Within r²SCAN+rVV10, a single aluminum adatom on bare WC(0001) ending in W is found to have a distance to the nearest W atom (at its lowest site) of 2.60 Å, a height above the clean surface's outermost atom (at its lowest site) of 2.10 Å, a Bader charge (at its lowest site) of 0.61 e and a magnitude of its Hirshfeld spin moment (at its lowest site) of 0.76 μB.